DFT results

| formula | symmetry | theory | remark | electron band mass [m0] |
|---|---|---|---|---|
| rhombohedral In₂Al₅P₃As₄ | R3m | vdW-DF3-opt2 | - | 0.35 |
| Cs2K2ZnBiP | R3m | rSCAN | - | 0.25 |
| rhombohedral Zn₇Se₂Te₅ | R3m | HSE06 | - | 0.15 |
| hexagonal Ba₃Ca₃Sr₂Ta₄O₁₈ | P-6 | r2SCAN | - | 2.27 |
| Rb3YI6 | R-3 | r2SCAN+rVV10 | doubtful | 1.84 |
| RbCdBiF6 | P312 | r2SCAN+D3(BJ) | - | 1.14 |
| trigonal HgAlTeI | P3m1 | WC | doubtful | 0.19 |
| rhombohedral Ag₂CdSnBr₆ | R3 | AM05 | doubtful | 1.08 |
| monoclinic KRbLaYTe₃S | Pm | LDA | doubtful | 0.43 |
| rhombohedral KRhS₂ | R-3m | PBEsol | - | 0.38 |
| trigonal RbKZn₂P₂ | P-3m1 | r2SCAN | doubtful | 0.19 |
| CdZn5S5Se | P3m1 | PBEsol+D3 | - | 0.15 |